Computed values

hybrid DFT (HSE06) gives ordered Si0.5Ge0.25Sn0.25 in R3m, #160 a calculated largest gap near EF of 0.557 eV and a calculated energy gap between occupied and unoccupied states of 0.557 eV. hybrid DFT (HSE06) predicts that Mg4SnSe2STe2 in Pm, #6 has a calculated band gap Eg of 0.98 eV. DFT (PBEsol) gives a (100)-oriented surface of ordered Ni2Ge0.5Si0.5 in Pmn2_1, #31 (3.7 Å thin film) a calculated band gap Eg of 0.00 eV. DFT (PBEsol) predicts that LaRu2SiAs in I4mm, #107 has a density of states N(E) averaged over approximately EF ± 0.2 eV of 0.449 states/eV per atom, an arithmetic mean of the Voigt and Reuss shear moduli of 84.88 GPa, an E_VRH of 211.9 GPa, a second-order elastic constant C11 of 269.1 GPa, a second-order elastic constant C12 of 118.2 GPa and a second-order elastic constant C13 of 84.07 GPa. DFT (r2SCAN) gives a (100)-oriented surface of FeNi4Al intermetallic in C2/m, #12 (7.6 Å thin film) a calculated band gap Eg of 0.00 eV. DFT (PBEsol) predicts that CsKIn3 intermetallic in I4/mmm, #139 has a D_calc of 4.591 g cm⁻³, a mean nearest-neighbor separation of 3.213 Å, a cell length a of 6.800 Å, a lattice parameter c of 16.16 Å, an average distance between Cs and its 12 nearest neighbours of 4.030 Å and an average distance between K and its 12 nearest neighbours of 4.043 Å. DFT (LDA) gives neutral Sc(Cu) in ScCu4Al intermetallic in F-43m, #216 (vs. pure elements, 24 atoms/cell) (remark: doubtful: it includes the strain energy of another functional's geometry) an E_f of 1.10 eV. r²SCAN+D3(BJ) gives neutral Br(i) in calcium mercury bromide Ca2HgBr6 in C2/m, #12 (simulation box of 27 atoms) a maximum displacement of a host atom from its unrelaxed position of 1.422 Å. optB88-vdW predicts that Al(Sn) (site 1 of 2) in hafnium tin platinum sulfide HfSn2Pt2S10 in P3m1, #156 (substituted fraction x = 1/6) has a calculated largest gap near EF of 0.437 eV and a calculated energy gap between occupied and unoccupied states of 0.000 eV. DFT (r2SCAN) gives Pb5MgSe3S3 in P4/mmm a volume per atom of 27.0 Å^3/atom. r²SCAN+D4 predicts that a (010)-oriented surface of RbSbF3Br in P-1, #2 (6.8 Å thin film) has a conduction band minimum below the vacuum level of 1.93 eV. HSE12s+SOC gives a (010)-oriented surface of indium aluminum antimonide In2AlSb3 in Cm, #8 (5.8 Å thin film) a calculated band gap Eg of 0.00 eV. r²SCAN+D3(BJ) predicts that In2Al5GaTe2Se2S4 in Cm, #8 (remark: doubtful) has a CBM effective mass of 0.44 m_0. hybrid DFT (HSE06) predicts that a (001)-oriented surface of FePd3Au intermetallic in C2/c, #15 (9.0 Å thin film) has a calculated band gap Eg of 0.00 eV. EV93 predicts that MnAl in Pm-3m has a density of states N(E) averaged over approximately EF ± 0.4 eV of 0.803 states/eV per atom, a spin polarization near EF of -25.90 % and a largest atomic spin magnetic moment of 2.892 μB. As measured, MnAl (τ, P4/mmm) has an ordered moment of 1.94 μB (for Mn). SevenNet-l3i5 (machine-learned potential) gives a neutral Sc vacancy in ScZn2 in P63/mmc (36-atom cell, Zn-rich) an E_f of 0.53 eV. PBEsol+DMFT gives BaRhSbF in P4/nmm, #129 a maximum PM-phase persistent d-shell moment of 0.093 μB, a maximum short-time (τ = 0) d-shell moment of 1.105 μB and a quasiparticle mass enhancement 1/Z of 1.096. HISS+SOC predicts that a (110)-oriented surface of ScHfRuCo intermetallic in F-43m, #216 (4.4 Å thin film) (remark: doubtful: it includes the strain energy of another functional's geometry) has a surface energy per unit area of 2.36 J m⁻². PET-OMat-S+D3(BJ) (machine-learned potential) gives Ga4AsP2Bi in P-42m a speed of sound (shear waves, polycrystal) of 2.602 km s⁻¹ and an elastic Debye temperature θD of 299.9 K. DFT (PBEsol) gives MnAu4Al2 intermetallic in I4/mmm, #139 a density of states N(E) averaged over approximately EF ± 0.4 eV of 0.434 states/eV per atom and a largest atomic spin magnetic moment of 3.492 μB. DFT (r2SCAN) gives a (10-11)-oriented surface of titanium carbide Ti4C in R-3m, #166 (5.1 Å thin film) a mean nearest-neighbor separation of 2.307 Å, a film thickness measured between the outermost atomic centers of 3.781 Å and a minimum atomic pair distance r_min of 2.054 Å. DFT (r2SCAN) gives Pb4Sn4S2TeSe5 in Pm a Pb2Sn2SSe3–Pb2Sn2STe3 mixing energy (R-3m endmembers as reference) of 3.874 meV/atom. hybrid DFT (HSE06) gives a (11-20)-oriented surface of Cd3Zn2S2Te3 in R3m, #160 (8.5 Å thin film) a surface energy per unit area of 0.15 J m⁻². PET-OMat-S (machine-learned potential) predicts that a (010)-oriented surface of Ti2VSi2Ge in Cmmm, #65 (12.8 Å thin film) has a surface energy per unit area of 0.95 J m⁻². PET-OMat-S (machine-learned potential) gives a (010)-oriented surface of IrRh2In3 intermetallic in Cmmm, #65 (13.1 Å thin film) a surface energy per unit area of 1.06 J m⁻². PET-MAD-S 1.6 (machine-learned potential) predicts that neutral V(Pd) (site 2 of 5) in WPd12In3 intermetallic in P4/mmm, #123 (vs. pure elements, 32 atoms/cell) has an E_f of 1.34 eV. SevenNet-0 (machine-learned potential) gives ScInSe2 in R3m a second-order elastic constant C44 of 11.34 GPa, a Poisson's ratio νH in the Hill approximation of 0.323, an isotropic aggregate VP of 3.358 km s⁻¹, a speed of sound (shear waves, polycrystal) of 1.718 km s⁻¹ and an elastic Debye temperature θD of 192.7 K. mBEEF gives neutral Cu(Mg) in Mg2Pt5Cu intermetallic in I4/mmm, #139 (simulation box of 32 atoms) a density of states N(E) averaged over approximately EF ± 0.4 eV of 0.601 states/eV per atom. DFT (PBEsol) predicts that a (100)-oriented surface of strontium lanthanum germanide SrLaGe4 in I-4m2, #119 (6.7 Å thin film) has a density of states N(E) averaged over approximately EF ± 0.2 eV of 0.510 states/eV per atom. DFT (r2SCAN) gives the (100) surface of TiB in Cmcm (9.8 Å film) a mean nearest-neighbor separation of 2.038 Å, a film thickness measured between the outermost atomic centers of 8.102 Å and a minimum atomic pair distance r_min of 1.730 Å. PET-OMat-S+D3(BJ) (machine-learned potential) gives a (10-10)-oriented surface of calcium lead bromide Ca2PbBr6 in P-31m, #162 (18.9 Å thin film) a surface energy per unit area of 0.41 J m⁻². r²SCAN+rVV10 gives neutral V(Sc) (site 4 of 4) in ordered Sc0.875Ga0.125N in C2/m, #12 (simulation box of 32 atoms) (remark: doubtful: the moment doesn't fit the electron count, so bands are partly filled on this k-mesh) a total magnetization of the cell of 1.17 μB and a largest atomic spin magnetic moment of 0.223 μB.